compound	symmetry	system	method	remark	result	experiment
Pt₂WMoNbSi₆	P1	-	GGA-PBEsol	doubtful: the average over energy may be far from the value at the Fermi level itself, and can even change the other way	density of states within about 0.4 eV of the Fermi level 0.467 states/eV per atom	-
SnC₆Si	Amm2	uniaxial strain ε = +1% along [010]	rev-vdW-DF2	doubtful: the k-mesh, or the interpolation on it, may be too coarse	reflectance at 589 nm 19.00 %; refractive index at 589 nm 2.150; extinction coefficient at 589 nm 0.833	-
Al₂Zr₅Si₃	R-3m	-	r2SCAN+D3(BJ)-ATM	-	density of states within about 0.2 eV of the Fermi level 0.483 states/eV per atom	-
TiY₂N₃	Cmmm	-	WC	-	calculated band gap 0.0 eV	-
Pd₃CaB	Pm-3m	-	PBEsol+SOC	-	density of states within about 0.2 eV of the Fermi level 0.721 states/eV per atom	-
CaZn2Ga	R-3m	-	r2SCAN meta-GGA	doubtful	mean Fermi velocity 7.448 10⁵ m/s	-
germanium-III	-	-	Tersoff (force field)	-	shear modulus (Hill average) 22.03 GPa; Young's modulus (Hill average) 54.14 GPa; elastic constant C11 87.89 GPa; elastic constant C12 36.90 GPa; elastic constant C13 16.67 GPa; elastic constant C33 31.52 GPa	Ge (Fd-3m): shear modulus 54.5 GPa (isotropic aggregate from single-crystal elastic data), Young's modulus 129 GPa
Ta2Pt9Ni	P4/mmm	-	EAM (force field)	-	shear modulus (Hill average) 40.74 GPa; Young's modulus (Hill average) 114.9 GPa; elastic constant C11 259.8 GPa; elastic constant C12 224.3 GPa; elastic constant C13 196.3 GPa; elastic constant C33 212.2 GPa	-
ZrFe2Sn	Fm-3m	on the lattice of ZrRu2Sn	SCAN	-	magnetic moment 1.1 μB per atom	-
C₇H₇ClO₄	P-1	at 0.5 GPa	mBJ	doubtful	electron effective mass 8.42 electron masses	-
IrCoMoGe	F-43m	-	GGA-PBEsol	-	bulk modulus 272 GPa	-
BaNi2Ge	P63/mmc	-	SevenNet-l3i5 (machine-learned potential)	-	shear modulus (Hill average) 23.62 GPa; Young's modulus (Hill average) 63.67 GPa; elastic constant C11 133.3 GPa; elastic constant C12 63.79 GPa; elastic constant C13 35.89 GPa; elastic constant C33 102.8 GPa	-